r²SCAN on HSE06 geometries gives a Ge substitutional on Al complexed with an O-site vacancy in sapphire (Al₂O₃) (charge -2, spin 1/2, about C1 symmetry, nucleus: Al with 5 O at 1.87 to 2.05 Å, 2.34 Å from the atom with the most spin) (remark: the isotropic part lacks core polarization) an isotropic ²⁷Al hyperfine coupling a of 30.6 MHz and an axial ²⁷Al hyperfine coupling b (A∥ = a + 2b) of 3.99 MHz.

DD-PBE0 on HSE06 geometries predicts that a B substitutional on Al complexed with an Al-site vacancy in wurtzite AlN (charge 0, spin 3/2, about C1 symmetry, nucleus: Al with 4 N at 1.86 to 1.91 Å, 5.28 Å from the atom with the most spin) (remark: the isotropic part lacks core polarization) has an isotropic ²⁷Al hyperfine coupling a of -8.59 MHz and an axial ²⁷Al hyperfine coupling b (A∥ = a + 2b) of 0.30 MHz.